First-principles data

Task: estimate the r²SCAN result for O on N's site next to interstitial H in beta-Si3N4 (P63/m) (on the N site with 3 Si neighbours at a mean 1.73 Å, net spin 1 μB at charge -1 and 0 μB at charge -2, in a metastable form at charge -2) (remark: one charge is never the lowest (negative U); the pair isn't bound at some charges; from an extrapolated curve; such values missed their lab check).
Answer: Franck–Condon energy E_FC in final charge state -2, from the ground-state geometry of initial charge state -1 1.55 eV and S_HR in charge state -2, from the geometry of charge state -1 27

Task: estimate the r²SCAN result for Ga migration by the interstitial mechanism in θ-Al2O3 (C2/m) (path: the lowest for long-range travel along one line, charge +3) (remark: a rival form or path lies close; it may have changed its form; not checked against measurements).
Answer: migration energy at -2% biaxial strain in the (001) plane 0.870 eV

Q: What does HSE06 ΔSCF on r²SCAN+rVV10 geometries give for an F atom (bonded to Zn of the surface) of reacted ClF3 (split into ClF2 (on O and Zn) and F (on Zn)) on fluorinated wurtzite ZnO(10-10), with 11.9 F per nm² (coverage 0.75 per nm²) (remark: not checked against measurements; the surface is metastable, as it has a lower form; other products may be lower)?
A: The core-level F 1s binding-energy shift relative to F bonded to Cl in gaseous ClF3, a mean over 3 such atoms is -2.97 eV.

Q: What does HSE give for the point defect Pb(Al) in YAl3N4 (No. 8) (atomically ordered alloy, substitution at the 2a Wyckoff site, 4 neighbouring N atoms, average site–N distance 1.96 Å, atoms exchanged with the pure elements) (remark: not checked against measurements)?
A: The defect formation enthalpy with the Fermi energy at midgap is 4.77 eV, the thermodynamically stable charge state at E_F = E_VBM + E_g/2 is 1 e, the energy of formation for net charge +1 with the electron chemical potential at the VBM is 2.91 eV, the energy of formation for net charge -1 with the electron chemical potential at the VBM is 6.95 eV, the energy of formation for net charge -2 with the electron chemical potential at the VBM is 10.59 eV and the energy of formation for net charge -3 with the electron chemical potential at the VBM is 14.24 eV.

Task: estimate the optB86b-vdW on r²SCAN geometries result for K migration by the vacancy mechanism in NbAl3 (I4/mmm) (on Al's site, paired with a vacancy of Al) (remark: the same calculation in r2SCAN missed its lab check; an upper bound).
Answer: E_a for diffusion at constant c_v 1.44 eV

Task: estimate the r²SCAN result for the point defect Y(Ge) in alpha-quartz GeO2 (No. 152) (N↑ − N↓ equivalent to 2 μB at q = +1 and 1 μB at q = 0) (remark: it has rearranged away from the named sites; the same atoms are lower as another defect; the spin is unsure; from an extrapolated curve; such values missed their lab check).
Answer: Franck–Condon energy E_FC in final charge state +1, from the ground-state geometry of initial charge state 0 1.32 eV and S_HR in charge state +1, from the geometry of charge state 0 65

Task: estimate the binary-encounter-Bethe (BEB) theory on G0W0 levels//ωB97X-D3(BJ) result for gaseous SiCl2(NCMe) (name: (acetonitrile)dichlorosilicon) (remark: not checked against measurements).
Answer: Maxwell-averaged electron ionisation rate coefficient ⟨σv⟩ at T_e = 2 eV 7.6e-16 m³/s, Maxwell-averaged electron ionisation rate coefficient ⟨σv⟩ at T_e = 3 eV 5.2e-15 m³/s, Maxwell-averaged electron ionisation rate coefficient ⟨σv⟩ at T_e = 5 eV 2.9e-14 m³/s and Maxwell-averaged electron ionisation rate coefficient ⟨σv⟩ at T_e = 10 eV 1.4e-13 m³/s

Task: estimate the HSE result for interstitial Mo in wurtzite GaN (P63mc) (charge +2, spin 1, about Cs symmetry, nucleus: Ga with 4 N at 1.83 to 2.06 Å and 1 Mo at 2.43 Å, 2.43 Å from the atom with the most spin, mean of 2 alike) (remark: the isotropic part lacks core polarization).
Answer: gallium-69 hyperfine parameter along the principal axis of weakest coupling -21.8 MHz, gallium-69 hyperfine parameter along the principal axis of second-strongest coupling -34.6 MHz and largest-magnitude principal value of the ⁶⁹Ga hyperfine tensor -35.2 MHz

Task: estimate the PBEsol on r²SCAN geometries result for an additional titanium atom in the amorphous Si4O5N2 matrix (q = 0 e, averaged over the simulation cells) (remark: not checked against measurements; a learned potential made the glass; an electronic state is unsure).
Answer: overall barrier to travel 10 Å from the most stable position 2.85 eV

Q: What does r²SCAN with a full core hole give for an O atom (neighbours Zn at 1.99 Å (which has 4 O), Zn at 2.08 Å (4 O), In at 2.10 Å (5 O), In at 2.19 Å (6 O)) in amorphous InGaZnO4 of low density (5.24 g/cm³) (defect-free, quenched sample 6, 1 eV broadening, energy scale calibrated to ZnO's measured peak) (remark: such values missed their lab check; a learned potential made the glass)?
A: The photon energy at which the O K-edge absorption cross section first reaches 0.25 Mb is 532.03 eV, the O K-edge absorption centroid position in the 528–548 eV window is 538.35 eV, the O K-edge NEXAFS peak position (1st of 2) is 534.4 eV and the energy of the 2nd of 2 maxima in the oxygen K-edge X-ray absorption spectrum is 538.8 eV.

Q: What does HSE06 on r²SCAN geometries give for an In atom (bonded to 5 O at 2.04 to 2.26 Å) in a-In-Ga-O (cation ratio In:Ga = 3:1) (sample 8, generated by quenching, no defect introduced) (remark: such values missed their lab check, which had only other elements; a learned potential made the glass)?
A: The ¹¹⁵In quadrupolar coupling constant C_Q is 204 MHz.

Task: estimate the transition-state theory on HSE06-D3(BJ)//r²SCAN+rVV10 result for the ligand transfer F* + Ti(NMe2)4 → NMe2* + TiF(NMe2)3, which hands NMe2 to a top Hf atom (originally bonded to 6 F) on HfF4(100) (1.52 nm² cell) (remark: r2SCAN+rVV10 missed its lab check on barriers; a higher saddle may lie on the way; a lower path may exist; the products lie above the transition state).
Answer: log10 of the unimolecular rate constant in s⁻¹ at 150 °C, adsorbed state to transition state 11.2, log10 of the unimolecular rate constant in s⁻¹ at 250 °C, adsorbed state to transition state 11.5 and log10 of the unimolecular rate constant in s⁻¹ at 350 °C, adsorbed state to transition state 11.8

Task: estimate the detailed balance with unit sticking on r²SCAN+rVV10//rev-vdW-DF2 result for CH3CHCH2 on the (100) surface of iridium (remark: the same calculation in rev-vdW-DF2 missed its lab check on binding energies).
Answer: desorption rate constant at 200 °C, log10(k/s⁻¹) -2.8, desorption rate constant at 300 °C, log10(k/s⁻¹) 0.7 and desorption rate constant at 400 °C, log10(k/s⁻¹) 3.1

Q: What does rev-vdW-DF2 give for the band of the Si-O stretch of OH bonded to Si (the lower in wavenumber of 2 such; 11 modes per cell) on OH-terminated 4H-SiC(0001) (one OH per surface Si atom) (lateral cell size 1.0 nm²) (remark: not checked against measurements; an idealized termination)?
A: The out-of-plane IR intensity per cell is 0.0 km/mol.

Task: estimate the HISS result for C on N's site with added H near the interface of SiO2 on the polar faces of GaN (3.9 Å deep in GaN, interface 1, Ga-face (0001) GaN/SiO2) (remark: one site in one model; not checked against measurements).
Answer: binding energy of H relative to a free H atom (positive if bound), charge state +1 before and after binding 3.30 eV, binding energy of H relative to a free H atom (positive if bound), charge state 0 before and after binding 3.45 eV, energy gain upon attaching an isolated hydrogen atom with the electron chemical potential at the VBM of GaN 3.30 eV, binding energy with respect to free atomic hydrogen for a mid-gap Fermi level in GaN (positive means favourable) 2.61 eV and hydrogen binding energy referenced to the isolated atom in the n-type limit (Fermi energy at the CBM of GaN, positive if favorable) 0.58 eV

Q: What does rev-vdW-DF2 give for the reaction Mo(C6H6)2* → Mo(cyclo[CCHCHCHCHCH])(C6H6)* + H* on Si-terminated tetragonal MoSi2(112) precovered with 4.8 CH3 per nm² (simulation cell of 1.65 nm² in the surface plane) (remark: this method missed its lab check on clean surfaces' barriers; the barrier may be too high, as the path starts above the reactants' lowest state; the barrier may be too low, as DFT didn't follow the whole path; DFT didn't follow the whole path)?
A: The intrinsic activation energy of the surface step, from the adsorbed reactant is 1.45 eV and the apparent activation energy relative to the gas-phase reactant is 0.88 eV.

Task: estimate the RPBE//rev-vdW-DF2 result for the reaction Ru(acac)2(CO)2* → Ru(acac)2(CO)* + CO* on Al-terminated RuAl(100) precovered with 4.3 C2H5 per nm² (1.61 nm² cell, acac: acetylacetonate).
Answer: apparent activation energy relative to the gas-phase reactant 5.14 eV

Task: estimate the ωB97X-D3(BJ) result for the gas-phase silylation MoHCp(CO)3 + Si2H6 → Mo(SiH3)Cp(CO)3 + SiH4.
Answer: S(TS) − S(separated reactants) at 298 K and 1 bar on the singlet spin surface -177.5 J/(mol K) and ΔE_ZPE (singlet TS minus separated reactants) 4.8 kJ mol⁻¹

Task: estimate the r²SCAN-D4//ωB97X-D3(BJ) result for the homogeneous gas reaction Ti(CH3)Cl3 + SiF2 → Ti(SiClF2)(CH3)Cl2 (bond insertion) (remark: the same calculation in ωB97M-V missed its lab check on transition metals' reaction enthalpies).
Answer: ΔH of reaction at 298 K -51.0 kJ mol⁻¹

Task: estimate the RPBE result for Ru substituting for Si at the coincidence interface of C54 TiSi2(001) with Ti-terminated TiN(111) (1.38 nm² per solute atom, 7:19 coincidence of surface unit cells, 4.2° in-plane rotation, strain in TiN of -3.1% and -3.6%, a-axis shortest and c-axis longest) (remark: the same calculation in r2SCAN missed its lab check; an idealized interface, with no sites tried inside the TiN; may depend strongly on the coverage; the host has moments that may be an artifact; the interface was relaxed in a higher electronic state; the conductor would break within itself first).
Answer: Rice-Wang embrittlement energy per solute atom, signed negative for embrittlers and positive for cohesion enhancers, solute ending up on the TiN fracture surface 1.23 eV

Q: What does HSE06-D3(BJ)//r²SCAN+rVV10 give for a neutral Si atom on As's site in β phase of the clean GaAs(001)-c(4×4) surface (1.28 nm² slab cell) (remark: r2SCAN+rVV10 missed its lab check; its electronic state is in doubt)?
A: The 8th-to-top-layer segregation energy (negative if favourable) is -1.24 eV, the segregation energy from the eighth atomic layer to the second atomic layer (a fourfold site next to two anions) (negative if favourable) is -0.92 eV, the segregation energy from the eighth atomic layer to the second atomic layer (a threefold site next to one anion) (negative if favourable) is -0.66 eV, the segregation energy from layer 8 to layer 4, negative if favorable is -0.19 eV and the 8th-to-6th-layer segregation energy (negative if favourable) is 0.01 eV.

Task: estimate the DD-r²SCAN result for the V(O)–Nb(Zr) pair in monoclinic ZrO2 (energetically preferred configuration in each charge state) (remark: the supercell may bias an open shell's anisotropy; not checked against measurements).
Answer: rate of change of formation energy with (001) in-plane biaxial tensile strain at charge 0 39 meV/% and dE_f/dε (uniaxial stress ∥ [100], tensile ε > 0, q = 0) 10 meV/%

Task: estimate the r²SCAN result for an isolated 1.76 nm thick (100) slab of TaN (No. 225) (8-layer slab at 300 K, current in the [001] direction) (remark: not checked against measurements).
Answer: ballistic conductance per unit width for a Fermi level shift of -0.2 eV 21.4 G₀/nm, ballistic conductance per unit width for a Fermi level shift of -0.1 eV 22.1 G₀/nm, ballistic conductance per unit width for a Fermi level shift of +0.1 eV 22.4 G₀/nm and ballistic conductance per unit width for a Fermi level shift of +0.2 eV 21.9 G₀/nm

Task: estimate the PBEsol on HSE06 geometries result for Rh on Ti's site in rutile TiO2 (P42/mnm) (charge 0, spin 1/2, about C2h symmetry, nucleus: O with 1 Rh at 1.95 Å and 2 Ti at 1.98 to 1.99 Å, 1.95 Å from the atom with the most spin, mean of 2 alike).
Answer: ¹⁷O isotropic hyperfine coupling constant -2.14 MHz, axial component of the ¹⁷O hyperfine tensor, (A∥ − A_iso)/2 -15.0 MHz, ¹⁷O C_Q -4.01 MHz and site spin magnetisation (Voronoi-cell integration) 0.098 electrons

Q: What does r²SCAN on HSE06 geometries give for the Ti(Al)–Ge(Al) pair in wurtzite AlN (charge +1, spin 1/2, about Cs symmetry, nucleus: Al with 4 N at 1.87 to 1.90 Å, 2.97 Å from the atom with the most spin, mean of 2 alike) (remark: the isotropic part lacks core polarization)?
A: The ²⁷Al isotropic hyperfine coupling constant is 5.66 MHz and the ²⁷Al anisotropic hyperfine constant b (A∥ = a + 2b) is 0.63 MHz.

Task: estimate the HSE06 at r²SCAN's lattice result for the Sr(Hf)–Si(Hf) pair in ferroelectric orthorhombic HfO2 (charge -2, C1 symmetry, local vibrational mode: the 3rd highest of 3, mainly a stretch of O-Si) (remark: its lab check passed, but had no case like this; may lie within the host's longitudinal optical band).
Answer: ω_harm 829 cm^-1

Q: What does LC-ωPBE-D3(BJ)/SMD//B3LYP-D4 give for the aqueous cleavage of the Si-N bond of Si(NH2)F2-N(SiH3)2 (a cluster model of silicon nitride) by HF with HCl (3 further explicit waters, etchant at 1 mol/L, its parts already together, associative path) (remark: this method missed its lab check)?
A: The relative Gibbs energy of intermediate 4 (adduct, 25 °C, separated reactants taken as zero) is -74.0 kJ mol⁻¹ and the G_rel of the product complex (25 °C, reference: infinitely separated reactants) is -82.7 kJ mol⁻¹.

Task: estimate the PBE0-D3(BJ)//ωB97X-D3(BJ) result for the gas-phase exchange BCl3 + Si(CH3)3(N(CH3)2) = BCl2N(CH3)2 + SiCl(CH3)3 (remark: not checked against measurements).
Answer: H(TS) − H(separated reactants) at 298 K on the singlet (S = 0) surface -4.4 kJ mol⁻¹

Task: estimate the CCSD(T)//ωB97X-D3(BJ) result for gaseous ReOF4 (name: tetrafluorooxorhenium) (remark: not checked against measurements; a large triples correction).
Answer: vertical IE 10.84 eV

Task: estimate the GGA-PBEsol result for Si on Hf's site in a stack of amorphous HfO2 between TiN(001) electrodes (interface 1, a-HfO2 side, 3.1 Å from the electrode's outermost atomic plane, N_1O_5-coordinated site, 8.6×10¹³/cm²) (remark: one site in one model; the defect moves or rebonds away from this site; includes a wider rearrangement of the stack; not checked against measurements).
Answer: formation energy with electrons exchanged at the electrode Fermi level and atoms exchanged with silicon and hcp hafnium 2.87 eV

Q: What does r²SCAN ΔSCF on r²SCAN+rVV10 geometries give for a surface Co atom (bonded to 9 Co, and to I of the adsorbate; 0.1 Å above the adsorbate-free surface's top heavy atom; one of 4 alike) beside intact adsorbed SiH2I2 on clean Co(0001) (surface concentration Γ = 1.19 nm⁻²) (remark: its lab check passed, but had no case like this; its calibration, in a metal, may not carry over; at best metastable, as a reacted form is lower; about the mean of a spin-split line)?
A: The Co 2p3/2 core-level binding energy relative to E_F (calibrated against one experimental peak) is 778.27 eV.

Task: estimate the ωB97X-D3(BJ) result for the transition state of the gas-phase protolysis Cu(hfac)(vtms) + HI → Cu(vtms)I + Hhfac (singlet path; Hhfac: hexafluoroacetylacetone (enol), hfac: hexafluoroacetylacetonate, vtms: vinyltrimethylsilane, SiC5H12).
Answer: imaginary frequency ν‡ (absolute value) 433 cm^-1 and net charge of the first reactant fragment from Hirshfeld population analysis 0.02 e